As2 Ba2 O10 Pu1 (space group C2/m, No. 12)
functional: r2SCAN+U
Pu spin moment magnitude (with SOC): 1.55 μ_B
total spin moment (SOC included): 1.92 μB per formula unit

RbLiUSe3 (space group P21/m)
functional: r2SCAN+rVV10
U spin moment magnitude (with SOC): 1.86 μ_B
total spin moment (SOC included): 1.90 μB per formula unit

Ac2 Co1 Fe1 O6 (space group P4/mmm, No. 123)
functional: r2SCAN+U
Co spin moment magnitude (with SOC): 0.21 μ_B
Fe spin moment magnitude (with SOC): 3.89 μ_B

H6 Hf1 Pu2 (space group Immm, No. 71)
functional: r2SCAN
Pu spin moment magnitude (with SOC): 4.18 μ_B

Am1 Fe1 H8 Mg2 (space group P-3m1, No. 164)
functional: r2SCAN
Am spin moment magnitude (with SOC): 5.97 μ_B
total spin moment (SOC included): 6.86 μB per formula unit

Ag1 Br6 K1 Tl1 (space group C2, No. 5)
functional: r2SCAN+rVV10
Ag spin moment magnitude (with SOC): 0.31 μ_B

F8 In1 K2 Pu1 (space group I-4m2, No. 119)
functional: r2SCAN
Pu spin moment magnitude (with SOC): 4.29 μ_B
total spin moment (SOC included): 4.85 μB per formula unit

LiIn2NpCl6 (space group C2/m)
functional: r2SCAN+U
Np spin moment magnitude (with SOC): 3.56 μ_B
total spin moment (SOC included): 3.88 μB per formula unit